Calculated properties

an extra Sr atom in amorphous La2O3 (charge +2, mean over cells) was studied in PBEsol on r2SCAN geometries (remark: not checked against measurements; a learned potential made the glass; a saddle is unconfirmed; the glass settles at the lowest site, which raises the barrier), where its Em (10 Å, from lowest-energy site) equals 6.13 eV.
A Hf atom (bonded to 5 O at 1.99 to 2.41 Å and 1 Mo at 3.44 Å; 2.0 Å from the defect's centre; 2.6 Å into the monoclinic HfO2(010) from the electrode's outer plane) at an O vacancy (1.7 Å into the monoclinic HfO2(010) from the electrode's outer plane) in a stack of monoclinic HfO2(010) between Mo(110) electrodes with 5.6 more O per nm² was studied in PBEsol ΔSCF on r2SCAN geometries (remark: atoms' shifts narrowly missed their lab check; one small model of the interface; without the defect, a final state screened by an electron from the metal, up to 1 eV under the poorly screened one; a final state screened by an electron from the metal, up to 1 eV under the poorly screened one; the frozen core made Hf's shifts 21% too large in test molecules), where its EB(Hf 4f, with defect) − EB(Hf 4f, same atom without defect) equals -0.10 eV, its Hf 4f initial-state shift referenced to the same atom without the defect equals 0.09 eV and its core-hole screening contribution to the Hf 4f shift with respect to the same atom in the absence of the defect equals -0.19 eV.
A surface Hf atom (bonded to 6 O, and to Cl of the adsorbate; 1.2 Å below the adsorbate-free surface's top heavy atom) beside the adsorbed product of the step O-H* + Si2Cl6 → O-Si(SiCl3)Cl2* + HCl (SiCl3 = trichlorosilyl) on OH-terminated m-HfO₂(001) (7.6 bridging OH nm⁻²) (0.95 nm⁻² coverage) was studied in PBEsol ΔSCF on r2SCAN+rVV10 geometries (remark: its lab check passed, but had no case like this; the product may have lower forms; less sure for a transition metal in a compound), where its XPS chemical shift of Hf 4f7/2 from the substrate component equals 0.35 eV.
the gas-phase dissociation InMe2(SiMe3) → InMe2 + SiMe3 was studied in CCSD(T)//ωB97X-D3(BJ) (remark: not checked against measurements), where its ΔE_diss(0 K) equals 2.68 eV.
An O atom (neighbours Zn at 1.94 Å (which has 4 O), Zn at 1.97 Å (4 O), Zn at 2.00 Å (4 O), In at 2.19 Å (4 O); 3.15 Å from the defect) at an O vacancy (charge 0; the missing O was bonded to 1 In and 3 Zn; nearest metals Zn at 1.6 Å, In at 1.6 Å, Zn at 2.2 Å, Zn at 2.8 Å and In at 3.3 Å) in amorphous indium-zinc oxide (1:2 In:Zn) was studied in LAK on r2SCAN geometries (remark: such values missed their lab check; a learned potential made the glass; it may ionize in a larger cell), where its C_Q (e²qQ/h) of ¹⁷O equals -2.67 MHz and its EFG asymmetry parameter η equals 0.62.
polar orthorhombic (Pca21) Hf0.5Zr0.5O2 with Sr on 3.12% of the cation sites and compensating vacancies on 1.56% of the O sites ((001) film at 0% biaxial strain, one quasi-random Zr16Hf15SrO63 cell, uniform polarization reversal through the tetragonal structure) was studied in PBEsol (remark: the same calculation in r2SCAN+rVV10 missed its lab check; real films switch at far lower fields), where its ideal coercive field from the steepest point of the switching energy profile, forward equals 11.2 MV/cm and its intrinsic coercive field for backward switching, from the steepest slope of the energy path equals 7.8 MV/cm.
Within TASK, an O vacancy near the interface of amorphous Al2O3 on ZnO(11-20) (3.5 Å into the amorphous Al2O3 from interface 2, at a site bonded to 3 Al) (remark: one site in one model; one charge is only metastable; not converged with the cell's size; the same calculation in HSE06 missed its lab check) is found to have a +1/0 CTL relative to the ZnO VBM of 2.46 eV.
Within r²SCAN, a pair made of N on the C site and interstitial H in 4H-carborundum (lowest-energy configuration for each charge state) (remark: the pair may not be bound; not checked against measurements) is found to have a relaxation volume of the defect with charge +2, electron chemical potential at the VBM of 0.2 Å3, a relaxation volume of the defect with charge +2, electron chemical potential at the CBM of 0.9 Å3, a sensitivity of the defect formation energy to biaxial tensile strain in the (001) plane, charge state +2, electron chemical potential at the VBM of -70 meV/%, a rate of change of the formation energy with uniaxial-stress tensile strain along [100], q = +2, Fermi energy at the valence band edge, lowest value over orientations of -67 meV/% and a max. dE_f/dε over orientations (uniaxial stress ∥ [100], tensile ε > 0, q = +2, EF = E_VBM) of -6 meV/%.
An In atom (bonded to 6 O; 3.44 Å from the defect) at an O vacancy holding one H (charge +1; as H on metal; the missing O was bonded to 1 In and 2 Ga; nearest metals Ga at 1.9 Å, Ga at 2.2 Å, In at 2.8 Å, In at 3.4 Å and In at 3.5 Å) in amorphous multicomponent oxide with In, Ga and Zn cations in a mole ratio of 3:1:1 was studied in r²SCAN (remark: not checked against measurements; a learned potential made the glass; without the cell's charged background, about 0.2 eV higher per unit of positive charge; with the core hole its sign may differ), where its initial-state In 1s binding energy relative to the average for indium in the defect-free film equals 0.03 eV and its initial-state contribution to the In 1s binding energy shift, referenced to the same atom with no defect present equals 0.07 eV.
Within PBEsol on HSE06 geometries, an O vacancy (charge 0; 5.3 Å into the amorphous HfO2 from the interface; nearest its centre are Hf at 2.0 Å, Hf at 2.0 Å and Hf at 2.1 Å) in a stack of HfO₂/Si(001) interface (remark: atoms' shifts narrowly missed their lab check; one small model of the interface) is found to have a mean initial-state Hf 4f core-level shift (CLS) in binding energy due to the defect for 2 atoms at 2.0 Å from its centre of -0.18 eV, a Hf 4f ΔBE due to the defect (initial state, single atom, r = 2.1 Å from the defect centre) of 0.06 eV, an O 1s ΔBE due to the defect (initial state, single atom, r = 2.4 Å from the defect centre) of -0.01 eV, a mean initial-state O 1s core-level shift (CLS) in binding energy due to the defect for 2 atoms at 2.5 Å from its centre of 0.20 eV, a mean initial-state O 1s core-level shift (CLS) in binding energy due to the defect for 2 atoms at 2.6 Å from its centre of 0.15 eV and an O 1s ΔBE due to the defect (initial state, single atom, r = 2.8 Å from the defect centre) of 0.07 eV.
Within DD-r2SCAN + one-dimensional multiphonon theory with HSE06 coupling, Au on the Ga site in β-gallia (C2/m) (Ga site, CN = 6 (O), d_avg = 2.00 Å, M = 0 μB (q = +2), 1 μB (q = +1)) (remark: the host also self-traps holes; the repulsion is overstated; such values missed their lab check badly, and real capture can be far faster) is found to have a σp (direct multiphonon, 300 K, q = +1) of 9.4e-21 cm².
Within r2SCAN on HSE06 geometries, Co on Ti's site in rutile TiO2 (P42/mnm) (charge 0, spin 1/2, about C1 symmetry, nucleus: O with 3 Ti at 1.92 to 2.01 Å, 4.05 Å from the atom with the most spin) (remark: a lower, rearranged state exists) is found to have a local spin population from Voronoi analysis of 0.004 electrons.
an additional titanium atom in the amorphous Si₃N₄ matrix (charge state q = +4, electron chemical potential at midgap, average over the cells' most stable sites) was studied in PBEsol on r2SCAN geometries (remark: not checked against measurements; a learned potential made the glass; the guest binds to a flaw of the glass in some cells), where its solution energy referenced to bulk Ti equals 2.66 eV and its solution energy relative to a free Ti atom equals -3.17 eV.
Mo on the Ga site in zinc blende gallium(III) phosphide (net spin moment: 1 μB for charge 0, 0 μB for charge -1) was studied in HISS (remark: such values missed their lab check), where its relaxation energy in charge state 0, from the equilibrium geometry of charge state -1 equals 0.09 eV, its Huang–Rhys factor in charge state 0, starting from the geometry of charge state -1 equals 3.2, its ħΩ (charge 0, 0/-1 configuration coordinate) equals 25 meV, its relaxation energy in charge state -1, from the equilibrium geometry of charge state 0 equals 0.09 eV, its Huang–Rhys factor in charge state -1, starting from the geometry of charge state 0 equals 3.1 and its ħΩ (charge -1, 0/-1 configuration coordinate) equals 25 meV.
Within rev-vdW-DF2 on r2SCAN+rVV10 geometries, the reaction Ta-N + HBr → Ta-Br + H-N of one molecule with one Ta-N bond in amorphous Ta3N5 (at one 1.9 Å bond picked for a low transition state, with the attacked Ta bonded to 6 N, and the leaving N to 2 Ta at an angle of 145° to the bond) (remark: the same calculation in r2SCAN+rVV10 missed its lab check on reaction energies; a learned potential made the glass; other bonds change too; the search is unsure in glasses with a metal; the molecule splits at another bond first; the attacked bond doesn't fully break) is found to have an E(product) − E(empty glass) − E(free molecule) of 0.11 eV.
Within harmonic transition-state theory on r2SCAN+rVV10//rev-vdW-DF2, N₂O* → NO* + N* on acac-precovered Rh(111) (1.9 acac/nm²) (1.57 nm² cell, acac: acetylacetonate) (remark: the same calculation in rev-vdW-DF2 missed its lab check on clean surfaces' barriers; the slab's lower magnetic state isn't used) is found to have a log10 k_fwd (s⁻¹) at 200 °C of 10.2, a log10 k_fwd (s⁻¹) at 300 °C of 10.6, a log10 k_fwd (s⁻¹) at 400 °C of 10.9, a 300 °C reverse rate constant per site at unit coverages, log10(k/s⁻¹) of -7.3 and a base-10 logarithm of the reaction probability per incident gas molecule at 300 °C, if not blocked by the layer of 0.0.
beryllia (BeO) (P6₃mc) (B4 structure, tensile axis ∥ [10-10], uniaxial stress state) was studied in r²SCAN, where its lateral strain ε_lat normal to the plane containing the load axis and [-12-10] at 1% longitudinal tensile strain equals -0.1 %, its lateral strain ε_lat normal to the plane containing the load axis and [-12-10] at 2.5% longitudinal tensile strain equals -0.4 %, its lateral strain ε_lat normal to the plane containing the load axis and [-12-10] at 5% longitudinal tensile strain equals -0.8 %, its lateral strain ε_lat normal to the plane containing the load axis and [-12-10] at 7.5% longitudinal tensile strain equals -1.2 %, its lateral strain ε_lat normal to the plane containing the load axis and [-12-10] at 10% longitudinal tensile strain equals -1.6 % and its lateral strain ε_lat normal to the plane containing the load axis and [-12-10] at 12.5% longitudinal tensile strain equals -1.9 %.
gaseous MoClBr (name: bromochloromolybdenum) was studied in binary-encounter-Bethe (BEB) theory on G0W0 levels//ωB97X-D3(BJ) (remark: not checked against measurements), where its maximum total electron-impact ionization cross section equals 13.7 Å² and its energy of the electron-impact ionisation cross-section maximum equals 64 eV.
Within HSE06 on r2SCAN geometries, an O atom (bonded to 4 In; 3.41 Å from the defect) at an O vacancy (charge +2; the missing O was bonded to 4 In; nearest metals In at 2.1 Å, In at 2.2 Å, In at 2.5 Å, In at 2.7 Å and In at 3.0 Å) in amorphous In-Ga-Zn oxide (In:Ga:Zn = 10:1:1) (remark: such values missed their lab check; a learned potential made the glass; includes a lasting rearrangement of the glass) is found to have a C_Q (e²qQ/h) of ¹⁷O of 2.95 MHz.
An O atom (bonded to 3 Ga; 3.24 Å from the defect) at interstitial H (charge -1; as a hydroxyl; nearest metals Zn at 2.3 Å, Ga at 2.3 Å, Ga at 2.4 Å, Ga at 2.7 Å and Ga at 3.0 Å) in amorphous gallium-zinc oxide (5:1 Ga:Zn) was studied in r²SCAN (remark: such values missed their lab check; a learned potential made the glass; metals trap two of the electrons; includes a lasting rearrangement of the glass), where its C_Q (e²qQ/h) of ¹⁷O equals 4.18 MHz and its EFG asymmetry parameter η equals 0.53.
Within binary-encounter-Bethe (BEB) theory on G0W0 levels//ωB97X-D3(BJ), gaseous Mg(iPr)2 (name: diisopropylmagnesium) (remark: this method missed its lab check) is found to have a maximum total electron-impact ionization cross section of 22.3 Å².
An In atom (bonded to 5 O; 3.88 Å from the defect) at interstitial H (charge -1; as a hydroxyl; nearest metals Zn at 2.4 Å, In at 2.5 Å, Zn at 2.7 Å, In at 2.9 Å and In at 3.0 Å) in amorphous multicomponent oxide with In, Ga and Zn cations in a mole ratio of 2:1:2 was studied in HSE06 on r2SCAN geometries (remark: such values missed their lab check, which had only other elements; a learned potential made the glass; it may ionize in a larger cell; metals trap two of the electrons, and in HSE06 such forms are almost never as stable as charge +1), where its ¹¹⁵In quadrupolar coupling constant C_Q equals 297 MHz.
the O interstitial near the SiO₂/4H-SiC(11-20) interface (3.5 Å from interface 1 on the a-SiO₂ side, q = +1: 1 O + 1 Si neighbours, q = -2: 2 Si neighbours) was studied in HSE06 (remark: one site in one model; a metastable level; the defect moves or rebonds away from this site; not converged with the cell's size; its depth differs with its charge; this method missed its lab check), where its ε(-1/-2) − E_VBM, 4H-SiC equals 0.49 eV, its -1/-2 transition level below the CBM of 4H-SiC equals 2.65 eV, its (-1/-2) charge transition level above the VBM of amorphous SiO₂ equals 2.82 eV and its Ec − E(-1/-2), amorphous SiO₂ equals 4.65 eV.
N on S's site in stibnite Sb2S3 (Pnma) (on the 4c site with 3 Sb neighbours at a mean 2.75 Å) was studied in HSE06 (remark: this charge state isn't settled), where its N–S nearest-neighbour bond length for charge +5 equals 1.51 angstrom, its magnitude of the N displacement from its lattice site for defect charge +5 equals 0.56 angstrom, its N–S nearest-neighbour bond length for charge +4 equals 1.51 angstrom, its magnitude of the N displacement from its lattice site for defect charge +4 equals 0.43 angstrom, its N–S nearest-neighbour bond length for charge +3 equals 1.62 angstrom and its magnitude of the N displacement from its lattice site for defect charge +3 equals 0.32 angstrom.